HISS gives the (100) face of B2NP in #115 (4.3 Å film) (remark: doubtful) a work function of 5.7 eV.
DFT (PBEsol) predicts that the (001) face of K3S4W in #217 (19.0 Å film) has a work function of 3.2 eV.
DFT (PBEsol) gives the (100) face of Al4CoGd2Ge2 in #139 (8.2 Å film) a work function of 3.9 eV.
DFT (PBEsol) predicts that the (001) face of Pt2Rh2Ti3 in #12 (18.8 Å film) has a work function of 4.5 eV.
DFT (PBEsol) gives the (110) face of MoNb3Ru2 in #123 (9.0 Å film) a work function of 4.6 eV.
DFT (PBEsol) gives the (001) face of Al2CoNi2 in #139 (14.4 Å film) a work function of 4.9 eV.
r2SCAN+rVV10 gives a (110)-oriented slab of AlHf (about 12 Å thick, with Ta for the outermost Hf) a work function of 3.9 eV.
MS-B86bl predicts that the (100) face of Te3Ti2 in #12 (12.0 Å film) has a work function of 4.2 eV.
rVV10 predicts that a two-dimensional structure of GeInTe in #166 (1 layer) (remark: doubtful) has a work function of 5.2 eV.
HSE06 hybrid DFT predicts that the (10-10) face of HgLaPd in #189 (20.0 Å film) has a work function of 3.1 eV.
In the lab, W (bcc, Im-3m) shows a work function of 4.5 eV (single crystal, (311) face, probe-hole field emission microscopy). HSE06 hybrid DFT predicts that the (311) face of wolfram in #223 (5.1 Å film) has a work function of 4.2 eV.
HSE06 hybrid DFT gives the (100) face of Au2InSn in #59 (4.2 Å film) (remark: doubtful) a work function of 4.2 eV.
DFT (PBEsol) gives the (010) face of HfNiP in #62 (3.7 Å film) a work function of 4.3 eV.
r2SCAN meta-GGA gives the (110) face of Fe5GaV4 in #123 (8.0 Å film) (remark: doubtful) a work function of 4.5 eV.
DFT (PBEsol) predicts that the (001) face of Ag8Pt in #139 (8.0 Å film) has a work function of 4.5 eV.
DFT-LDA gives the (010) surface of IrPTe in Pmn21 (9.8 Å film) a work function of 4.8 eV.